## SrPb5Te6 (C2/m)
DFT (LDA) results
theoretical smallest direct gap: 0.981 eV

## C8H5ClP4 (No. 2)
SOGGA results
theoretical smallest direct gap: 1.326 eV

## CsKZn2Sb2 (No. 164)
hybrid DFT (HSE06) results
theoretical smallest direct gap: 1.173 eV
hole mass (harmonic mean over directions): 0.138 m_e

## Zn2BeCd3Se6 (P3m1)
B3LYP results
theoretical smallest direct gap: 2.040 eV